Computed values

* VW3Se8 in Pmm2, neutral W vacancy (site 1 of 3), 24-atom cell: SCAN+rVV10 density of states within about 0.4 eV of the Fermi level 0.300 states/eV per atom
* Y6In2CO in Fm-3m, B_O center, 1 in 4: PBEsol density of states within about 0.4 eV of the Fermi level 0.377 states/eV per atom
* intermetallic BaPd5 in P6/mmm: r2SCAN density of states within about 0.4 eV of the Fermi level 0.833 states/eV per atom
* BaAu3Ge in P4/nmm, In substituting for Au (site 1 of 3), 8.33% In: PBEsol density of states within about 0.4 eV of the Fermi level 0.407 states/eV per atom
* intermetallic NbMoSn4 in I4/mcm: PBEsol density of states within about 0.4 eV of the Fermi level 0.592 states/eV per atom, shear modulus (Hill average) 67.61 GPa, Young's modulus (Hill average) 170.2 GPa, elastic constant C11 198.2 GPa, elastic constant C12 63.46 GPa, elastic constant C13 75.70 GPa
* B2 RuAl in Pm-3m, Pb_Ru center, 1 in 16: r²SCAN+rVV10 density of states within about 0.4 eV of the Fermi level 0.581 states/eV per atom
* intermetallic TaNb4Ga3 in C2/c, V_Ta^0 center, 32-atom cell: r2SCAN density of states within about 0.4 eV of the Fermi level 0.593 states/eV per atom
* AgP2F12, As_P center in a sheet, 1 in 6: r²SCAN+SOC (remark: doubtful: the average over energy may be far from the value at the Fermi level itself, and can even change the other way) density of states within about 0.4 eV of the Fermi level 0.193 states/eV per atom